DFT results

Formula	Case	Functional	Remark	Electronic adsorption energy ΔE_ads, exothermic negative [eV]
EtSH adsorbed on dried amorphous SiO2, with strained, exposed Si and 1.4 free OH per nm²	molecular adsorption, coverage 0.69 nm⁻²	RPA@PBEsol//r2SCAN+rVV10	the same calculation in CCSD(T)-corrected RPA+rSE missed its lab check; one small patch, and a learned potential made the glass; the surface is metastable, as it has a lower form; at best metastable, as a reacted form is lower in r2SCAN+rVV10	-0.80
AlMe3 adsorbed on Si(111), with one H on each top Si atom	coverage 0.87 per nm², intact	RPA@PBEsol//r2SCAN+rVV10	not checked against measurements; counts from the monomer, though the vapour can be largely dimers	-0.30